Calculated properties

Calculations on YMnGe in P4/nmm with r2SCAN meta-GGA (remark: doubtful) yield an elastic constant C44 of 60.11 GPa, a Poisson's ratio (Hill average) of 0.201, a longitudinal speed of sound in a polycrystal of 5.354 km/s, a transverse speed of sound in a polycrystal of 3.274 km/s and an elastic Debye temperature of 393.4 K.
With PET-OMat-S (machine-learned potential), we obtain for MnGaSn in I4/mmm an elastic constant C44 of 46.78 GPa, a Poisson's ratio (Hill average) of 0.205, a longitudinal speed of sound in a polycrystal of 3.904 km/s, a transverse speed of sound in a polycrystal of 2.379 km/s and an elastic Debye temperature of 299.4 K.
With MACE-MPA-0 (machine-learned potential), we obtain for Mg7Pd2Ag in P3m1 an elastic constant C44 of 18.27 GPa, a Poisson's ratio (Hill average) of 0.321, a longitudinal speed of sound in a polycrystal of 4.279 km/s, a transverse speed of sound in a polycrystal of 2.198 km/s and an elastic Debye temperature of 267.0 K.
Calculations on Sr2Au4ZnAl3 in P-4m2 with PET-OMat-S (machine-learned potential) yield an elastic constant C44 of 22.13 GPa and a Poisson's ratio (Hill average) of 0.390.